Relaxed structures from a DFT study of Al on B's site in BN (P63/mmc)

They can include metastable forms and reference structures, such as a clean host or a free molecule. Learned potentials proposed many of the starting structures, and made any amorphous part.

The perfect supercell (84 B and 84 N atoms), relaxed in HISS:
168
Lattice="-8.764 6.5056 -6.661 -8.764 6.5056 6.661 8.764 6.5056 -6.661" pbc="T T T"
N 0.001 11.574 -11.657
B -1.251 12.297 -11.657
N -1.251 13.742 -11.657
B -6.261 9.388 -8.326
B -3.757 9.388 -8.326
B -1.253 9.388 -8.326
B 1.251 9.388 -8.326
B 3.755 9.388 -8.326
N -5.009 10.111 -8.326
N -2.505 10.111 -8.326
N -0.001 10.111 -8.326
N 2.503 10.111 -8.326
B -5.009 11.557 -8.326
B -2.505 11.557 -8.326
B -0.001 11.557 -8.326
N -6.261 12.28 -8.326
N -3.757 12.28 -8.326
N -1.253 12.28 -8.326
B -6.261 13.725 -8.326
B -3.757 13.725 -8.326
B -1.253 13.725 -8.326
N -5.009 14.448 -8.326
N -2.505 14.448 -8.326
B -5.009 15.894 -8.326
N -6.261 16.617 -8.326
N -6.259 5.068 -4.996
N -3.755 5.068 -4.996
N -1.251 5.068 -4.996
N 1.253 5.068 -4.996
N 3.757 5.068 -4.996
N 6.261 5.068 -4.996
B -7.511 5.791 -4.996
B -5.007 5.791 -4.996
B -2.503 5.791 -4.996
B 0.001 5.791 -4.996
B 2.505 5.791 -4.996
B 5.009 5.791 -4.996
N -7.511 7.237 -4.996
N -5.007 7.237 -4.996
N -2.503 7.237 -4.996
N 0.001 7.237 -4.996
N 2.505 7.237 -4.996
N 5.009 7.237 -4.996
B -8.763 7.96 -4.996
B -6.259 7.96 -4.996
B -3.755 7.96 -4.996
B -1.251 7.96 -4.996
B 1.253 7.96 -4.996
B 3.757 7.96 -4.996
B 6.261 7.96 -4.996
N -8.763 9.405 -4.996
N -6.259 9.405 -4.996
N -3.755 9.405 -4.996
N -1.251 9.405 -4.996
N 1.253 9.405 -4.996
N 3.757 9.405 -4.996
B -10.015 10.128 -4.996
B -7.511 10.128 -4.996
B -5.007 10.128 -4.996
B -2.503 10.128 -4.996
B 0.001 10.128 -4.996
B 2.505 10.128 -4.996
N -10.015 11.574 -4.996
N -7.511 11.574 -4.996
N -5.007 11.574 -4.996
N -2.503 11.574 -4.996
N 0.001 11.574 -4.996
B -8.763 12.297 -4.996
B -6.259 12.297 -4.996
B -3.755 12.297 -4.996
B -1.251 12.297 -4.996
N -8.763 13.742 -4.996
N -6.259 13.742 -4.996
N -3.755 13.742 -4.996
N -1.251 13.742 -4.996
B -10.015 14.465 -4.996
B -7.511 14.465 -4.996
B -5.007 14.465 -4.996
B -2.503 14.465 -4.996
N -10.015 15.911 -4.996
N -7.511 15.911 -4.996
N -5.007 15.911 -4.996
B -8.763 16.634 -4.996
B -6.259 16.634 -4.996
B -2.505 2.883 -1.665
B -0.001 2.883 -1.665
N -3.757 3.606 -1.665
N -1.253 3.606 -1.665
N 1.251 3.606 -1.665
B -6.261 5.051 -1.665
B -3.757 5.051 -1.665
B -1.253 5.051 -1.665
B 1.251 5.051 -1.665
N -7.513 5.774 -1.665
N -5.009 5.774 -1.665
N -2.505 5.774 -1.665
N -0.001 5.774 -1.665
B -7.513 7.22 -1.665
B -5.009 7.22 -1.665
B -2.505 7.22 -1.665
B -0.001 7.22 -1.665
N -8.765 7.943 -1.665
N -6.261 7.943 -1.665
N -3.757 7.943 -1.665
N -1.253 7.943 -1.665
N 1.251 7.943 -1.665
B -11.269 9.388 -1.665
B -8.765 9.388 -1.665
B -6.261 9.388 -1.665
B -3.757 9.388 -1.665
B -1.253 9.388 -1.665
B 1.251 9.388 -1.665
N -12.521 10.111 -1.665
N -10.017 10.111 -1.665
N -7.513 10.111 -1.665
N -5.009 10.111 -1.665
N -2.505 10.111 -1.665
N -0.001 10.111 -1.665
B -15.025 11.557 -1.665
B -12.521 11.557 -1.665
B -10.017 11.557 -1.665
B -7.513 11.557 -1.665
B -5.009 11.557 -1.665
B -2.505 11.557 -1.665
B -0.001 11.557 -1.665
N -13.773 12.28 -1.665
N -11.269 12.28 -1.665
N -8.765 12.28 -1.665
N -6.261 12.28 -1.665
N -3.757 12.28 -1.665
N -1.253 12.28 -1.665
B -13.773 13.725 -1.665
B -11.269 13.725 -1.665
B -8.765 13.725 -1.665
B -6.261 13.725 -1.665
B -3.757 13.725 -1.665
B -1.253 13.725 -1.665
N -15.025 14.448 -1.665
N -12.521 14.448 -1.665
N -10.017 14.448 -1.665
N -7.513 14.448 -1.665
N -5.009 14.448 -1.665
N -2.505 14.448 -1.665
N -2.503 2.9 1.665
B -3.755 3.623 1.665
N -6.259 5.068 1.665
N -3.755 5.068 1.665
B -7.511 5.791 1.665
B -5.007 5.791 1.665
B -2.503 5.791 1.665
N -7.511 7.237 1.665
N -5.007 7.237 1.665
N -2.503 7.237 1.665
B -8.763 7.96 1.665
B -6.259 7.96 1.665
B -3.755 7.96 1.665
N -11.267 9.405 1.665
N -8.763 9.405 1.665
N -6.259 9.405 1.665
N -3.755 9.405 1.665
B -12.519 10.128 1.665
B -10.015 10.128 1.665
B -7.511 10.128 1.665
B -5.007 10.128 1.665
B -2.503 10.128 1.665
N -7.513 5.774 4.996
B -7.513 7.22 4.996
N -8.765 7.943 4.996

The perfect supercell (84 B and 84 N atoms), relaxed in r2SCAN:
168
Lattice="-8.764 6.5056 -6.661 -8.764 6.5056 6.661 8.764 6.5056 -6.661" pbc="T T T"
N 0 11.576 -11.657
B -1.252 12.299 -11.657
N -1.252 13.744 -11.657
B -6.26 9.387 -8.326
B -3.756 9.387 -8.326
B -1.252 9.387 -8.326
B 1.252 9.387 -8.326
B 3.756 9.387 -8.326
N -5.008 10.11 -8.326
N -2.504 10.11 -8.326
N 0 10.11 -8.326
N 2.504 10.11 -8.326
B -5.008 11.555 -8.326
B -2.504 11.555 -8.326
B 0 11.555 -8.326
N -6.26 12.278 -8.326
N -3.756 12.278 -8.326
N -1.252 12.278 -8.326
B -6.26 13.724 -8.326
B -3.756 13.724 -8.326
B -1.252 13.724 -8.326
N -5.008 14.447 -8.326
N -2.504 14.447 -8.326
B -5.008 15.892 -8.326
N -6.26 16.615 -8.326
N -6.26 5.07 -4.996
N -3.756 5.07 -4.996
N -1.252 5.07 -4.996
N 1.252 5.07 -4.996
N 3.756 5.07 -4.996
N 6.26 5.07 -4.996
B -7.512 5.793 -4.996
B -5.008 5.793 -4.996
B -2.504 5.793 -4.996
B 0 5.793 -4.996
B 2.504 5.793 -4.996
B 5.008 5.793 -4.996
N -7.512 7.238 -4.996
N -5.008 7.238 -4.996
N -2.504 7.238 -4.996
N 0 7.238 -4.996
N 2.504 7.238 -4.996
N 5.008 7.238 -4.996
B -8.764 7.962 -4.996
B -6.26 7.962 -4.996
B -3.756 7.962 -4.996
B -1.252 7.962 -4.996
B 1.252 7.962 -4.996
B 3.756 7.962 -4.996
B 6.26 7.962 -4.996
N -8.764 9.407 -4.996
N -6.26 9.407 -4.996
N -3.756 9.407 -4.996
N -1.252 9.407 -4.996
N 1.252 9.407 -4.996
N 3.756 9.407 -4.996
B -10.016 10.13 -4.996
B -7.512 10.13 -4.996
B -5.008 10.13 -4.996
B -2.504 10.13 -4.996
B 0 10.13 -4.996
B 2.504 10.13 -4.996
N -10.016 11.576 -4.996
N -7.512 11.576 -4.996
N -5.008 11.576 -4.996
N -2.504 11.576 -4.996
N 0 11.576 -4.996
B -8.764 12.299 -4.996
B -6.26 12.299 -4.996
B -3.756 12.299 -4.996
B -1.252 12.299 -4.996
N -8.764 13.744 -4.996
N -6.26 13.744 -4.996
N -3.756 13.744 -4.996
N -1.252 13.744 -4.996
B -10.016 14.467 -4.996
B -7.512 14.467 -4.996
B -5.008 14.467 -4.996
B -2.504 14.467 -4.996
N -10.016 15.913 -4.996
N -7.512 15.913 -4.996
N -5.008 15.913 -4.996
B -8.764 16.636 -4.996
B -6.26 16.636 -4.996
B -2.504 2.881 -1.665
B 0 2.881 -1.665
N -3.756 3.604 -1.665
N -1.252 3.604 -1.665
N 1.252 3.604 -1.665
B -6.26 5.05 -1.665
B -3.756 5.05 -1.665
B -1.252 5.05 -1.665
B 1.252 5.05 -1.665
N -7.512 5.773 -1.665
N -5.008 5.773 -1.665
N -2.504 5.773 -1.665
N 0 5.773 -1.665
B -7.512 7.218 -1.665
B -5.008 7.218 -1.665
B -2.504 7.218 -1.665
B 0 7.218 -1.665
N -8.764 7.941 -1.665
N -6.26 7.941 -1.665
N -3.756 7.941 -1.665
N -1.252 7.941 -1.665
N 1.252 7.941 -1.665
B -11.268 9.387 -1.665
B -8.764 9.387 -1.665
B -6.26 9.387 -1.665
B -3.756 9.387 -1.665
B -1.252 9.387 -1.665
B 1.252 9.387 -1.665
N -12.52 10.11 -1.665
N -10.016 10.11 -1.665
N -7.512 10.11 -1.665
N -5.008 10.11 -1.665
N -2.504 10.11 -1.665
N 0 10.11 -1.665
B -15.024 11.555 -1.665
B -12.52 11.555 -1.665
B -10.016 11.555 -1.665
B -7.512 11.555 -1.665
B -5.008 11.555 -1.665
B -2.504 11.555 -1.665
B 0 11.555 -1.665
N -13.772 12.278 -1.665
N -11.268 12.278 -1.665
N -8.764 12.278 -1.665
N -6.26 12.278 -1.665
N -3.756 12.278 -1.665
N -1.252 12.278 -1.665
B -13.772 13.724 -1.665
B -11.268 13.724 -1.665
B -8.764 13.724 -1.665
B -6.26 13.724 -1.665
B -3.756 13.724 -1.665
B -1.252 13.724 -1.665
N -15.024 14.447 -1.665
N -12.52 14.447 -1.665
N -10.016 14.447 -1.665
N -7.512 14.447 -1.665
N -5.008 14.447 -1.665
N -2.504 14.447 -1.665
N -2.504 2.901 1.665
B -3.756 3.625 1.665
N -6.26 5.07 1.665
N -3.756 5.07 1.665
B -7.512 5.793 1.665
B -5.008 5.793 1.665
B -2.504 5.793 1.665
N -7.512 7.238 1.665
N -5.008 7.238 1.665
N -2.504 7.238 1.665
B -8.764 7.962 1.665
B -6.26 7.962 1.665
B -3.756 7.962 1.665
N -11.268 9.407 1.665
N -8.764 9.407 1.665
N -6.26 9.407 1.665
N -3.756 9.407 1.665
B -12.52 10.13 1.665
B -10.016 10.13 1.665
B -7.512 10.13 1.665
B -5.008 10.13 1.665
B -2.504 10.13 1.665
N -7.512 5.773 4.996
B -7.512 7.218 4.996
N -8.764 7.941 4.996

A periodic cell (1 Al, 83 B and 84 N atoms, charge -1, net moment 1 μB), relaxed in HSE06:
168
Lattice="-8.764 6.5056 -6.661 -8.764 6.5056 6.661 8.764 6.5056 -6.661" pbc="T T T"
N -1.411 13.832 -12.048
N -6.259 16.632 -8.362
B -6.256 9.406 -8.333
B -3.754 9.404 -8.3
B -1.254 9.404 -8.316
B 1.248 9.403 -8.334
B 3.753 9.401 -8.346
N -5.006 10.128 -8.297
N -2.504 10.126 -8.299
N -0.002 10.126 -8.333
N 2.501 10.126 -8.342
B -5.007 11.574 -8.295
B -2.504 11.572 -8.328
B -0.004 11.572 -8.345
N -6.261 12.297 -8.296
N -3.758 12.296 -8.297
N -1.253 12.295 -8.331
B -6.262 13.742 -8.31
B -3.756 13.739 -8.317
B -1.253 13.737 -8.343
N -5.009 14.463 -8.314
N -2.505 14.462 -8.332
B -5.009 15.908 -8.334
N -8.773 17.911 -5.383
B -7.62 5.693 -5.202
N -7.652 7.164 -5.188
B -8.912 7.929 -5.202
B -6.408 7.882 -5.068
B 6.118 7.939 -5.088
B -8.86 16.538 -5.078
N -6.361 4.99 -5.022
N -3.88 4.994 -4.987
N -1.392 4.994 -4.998
N 1.093 4.993 -4.974
B -5.13 5.718 -5.004
B -2.638 5.72 -4.991
B -0.147 5.72 -4.989
N -5.143 7.165 -5.02
N -2.641 7.164 -4.988
N -0.142 7.165 -4.986
N 2.358 7.166 -4.953
N 4.866 7.166 -4.958
B -3.895 7.887 -4.994
B -1.391 7.888 -4.986
B 1.112 7.888 -4.98
B 3.621 7.886 -4.963
N -6.395 9.334 -5.011
N -3.89 9.331 -4.985
N -1.39 9.332 -4.989
N 1.11 9.332 -4.999
N 3.613 9.338 -4.983
N -8.89 9.369 -5.018
B -10.153 10.078 -4.985
B -7.642 10.071 -4.99
B -5.143 10.051 -4.983
B -2.641 10.054 -4.98
B -0.14 10.054 -5
B 2.363 10.053 -4.999
N -10.152 11.521 -4.962
N -7.64 11.514 -4.958
N -5.137 11.496 -4.964
N -2.638 11.497 -4.986
N -0.14 11.498 -5.012
B -8.897 12.236 -4.957
B -6.385 12.223 -4.953
B -3.887 12.219 -4.969
B -1.39 12.22 -4.999
N -8.896 13.676 -4.95
N -3.884 13.664 -4.975
N -1.389 13.665 -5.009
B -5.132 14.388 -4.96
B -2.637 14.388 -4.994
N -5.126 15.832 -4.971
B -6.378 16.555 -4.983
B 2.339 5.719 -4.93
N -6.379 13.662 -4.944
B -10.153 14.407 -4.943
B -7.631 14.381 -4.936
N -10.155 15.844 -4.946
N -7.616 15.81 -4.947
N 3.564 4.989 -4.85
B 4.824 5.698 -4.814
N 6.003 4.933 -4.702
B 0.018 11.577 -1.756
B -1.238 13.753 -1.758
B -2.505 2.893 -1.708
B 0.005 2.903 -1.724
N -3.758 3.619 -1.688
N -1.252 3.62 -1.706
N 1.256 3.625 -1.682
B -6.263 5.065 -1.685
B -3.758 5.063 -1.675
B -1.254 5.064 -1.677
B 1.253 5.068 -1.656
N -7.514 5.789 -1.689
N -5.01 5.787 -1.674
N -2.506 5.786 -1.668
N -0.001 5.788 -1.664
B -7.512 7.234 -1.682
B -5.008 7.234 -1.662
B -2.505 7.233 -1.66
B -0.002 7.234 -1.668
N -8.765 7.956 -1.682
N -6.26 7.957 -1.661
N -3.756 7.954 -1.65
N -1.252 7.954 -1.675
N 1.251 7.958 -1.667
B -11.268 9.4 -1.671
B -8.762 9.401 -1.669
B -1.258 9.404 -1.665
B 1.249 9.405 -1.698
N -12.52 10.125 -1.668
N -10.016 10.124 -1.665
N 0.002 10.127 -1.723
B -15.016 11.572 -1.726
B -12.517 11.57 -1.668
B -10.015 11.569 -1.654
N -13.766 12.295 -1.689
N -11.267 12.293 -1.651
N -1.215 12.315 -1.705
B -13.768 13.741 -1.678
B -6.262 13.739 -1.657
B -3.759 13.734 -1.67
N -15.016 14.467 -1.705
N -7.515 14.463 -1.656
N -5.012 14.465 -1.681
N -2.503 14.463 -1.729
B -6.254 9.405 -1.635
B -3.745 9.406 -1.61
N -7.512 10.125 -1.649
N -5.006 10.126 -1.597
N -2.499 10.115 -1.584
B -7.51 11.571 -1.646
B -5 11.578 -1.608
N -8.765 12.293 -1.647
N -6.263 12.295 -1.641
N -3.763 12.304 -1.586
B -11.267 13.739 -1.645
B -8.765 13.739 -1.649
N -12.518 14.463 -1.643
N -10.017 14.462 -1.644
B -2.482 11.585 -1.371
Al -1.575 12.119 0.804
B -7.655 5.715 1.646
N -7.658 7.159 1.643
B -8.906 7.883 1.648
N -2.657 2.873 1.7
B -3.904 3.572 1.7
N -6.405 4.993 1.651
N -3.902 5.013 1.695
B -5.157 5.72 1.672
B -2.643 5.731 1.706
N -5.163 7.157 1.684
N -2.646 7.17 1.725
B -6.41 7.884 1.675
B -3.911 7.874 1.737
N -11.4 9.329 1.662
N -8.908 9.328 1.651
N -6.419 9.325 1.706
B -12.647 10.054 1.675
B -10.154 10.054 1.657
B -7.662 10.054 1.679
N -3.931 9.299 1.815
B -5.169 10.048 1.783
B -2.686 10.036 1.853
N -7.495 5.795 4.878
B -7.502 7.24 4.904
N -8.75 7.969 4.878
